SrTl2P2 (space group C2/m)
functional: PET-MAD-S 1.6 (machine-learned potential)
largest normal-mode wavenumber at the simulation cell's Brillouin-zone center: 266.5 1/cm

Hf4NbMo (space group Cmmm)
functional: PBEsol+DMFT
largest screened d-shell local moment in the paramagnetic phase: 0.105 μB
maximum short-time (τ = 0) d-shell moment: 1.762 μB
mass enhancement m*/m: 1.041

tantalum diselenide (TaSe2) (space group R-3m)
functional: r²SCAN+D3(BJ)
density of states within about 0.2 eV of the Fermi energy: 0.541 states/eV per atom
average band velocity magnitude at EF: 4.947 10⁵ m/s

LuBiO4 (space group C2/c)
functional: r²SCAN
hole effective mass mh* harmonically averaged over directions: 2.968 m_e